Simulation summary

crystal  space group  method  average volume per atom [Å^3/atom]
V2WMo5  I4/mmm  r2SCAN meta-GGA  15
La2MgNi3As4  P-4m2  r2SCAN meta-GGA  18
Sr2Pd5Zn4  Fmmm  r2SCAN meta-GGA  19
Ca4Pd3Ag  Pmm2  r2SCAN meta-GGA  24